DFT results

We ran r2SCAN on a random alloy of Cu2MgSiSe2S2 (space group Pmn21) and found that its mean separation between nearest-neighbor copper and selenium atoms is 2.42 Å, its mean separation between nearest-neighbor copper and sulfur atoms is 2.30 Å, its mean separation between nearest-neighbor magnesium and selenium atoms is 2.58 Å, its mean separation between nearest-neighbor magnesium and sulfur atoms is 2.48 Å, its mean separation between nearest-neighbor silicon and selenium atoms is 2.28 Å and its mean separation between nearest-neighbor silicon and sulfur atoms is 2.16 Å.
We ran HSE06 on a N-on-F antisite defect (N_F) in Sr2BN2F (space group Pnma) and found that its (0/+) level relative to the valence band maximum is 1.37 eV, its (0/+) level's depth below the conduction band minimum is 2.37 eV, its (−/0) level relative to the valence band maximum is 2.31 eV, its (−/0) level's depth below the conduction band minimum is 1.43 eV, its (2−/−) level relative to the valence band maximum is 2.35 eV and its (2−/−) level's depth below the conduction band minimum is 1.39 eV.
We ran HSE06 on an As substitutional on In (As_In) in indium phosphide InP and found that its (+/2+) level relative to the valence band maximum is 0.63 eV, its (+/2+) level's depth below the conduction band minimum is 0.73 eV, its (0/+) level relative to the valence band maximum is 0.91 eV and its (0/+) level's depth below the conduction band minimum is 0.44 eV.
When the (001) surface of C12H8CoN2O6 (space group C2/c) (ending in C over HN, from the bulk band edges) is calculated with r2SCAN+rVV10, the E_vac − E_VBM is 5.26 eV.